Simulation summary

formula & case & theory & remark & peak cross-section of the O K-edge absorption (1st of 3 peaks) [Mb] & peak cross-section of the O K-edge absorption (2nd of 3 peaks) [Mb] & peak cross-section of the O K-edge absorption (3rd of 3 peaks) [Mb] \\
\hline
amorphous InGaZnO4 cooled from the melt at 270 K/ps & O atom (neighbours Ga at 1.85 Å (which has 4 O), In at 2.11 Å (5 O), In at 2.13 Å (5 O); 2.42 Å from the defect) at an O vacancy (charge +2; the missing O was bonded to 1 In, 1 Ga and 2 Zn; nearest metals Ga at 2.2 Å, In at 2.4 Å, Zn at 2.7 Å, Zn at 2.9 Å and Ga at 3.3 Å), 1 eV broadening, energies calibrated against the measured ZnO peak & LAK with a full core hole on r²SCAN geometries & not checked against measurements; a learned potential made the glass & 0.95 & 0.77 & 0.80 \\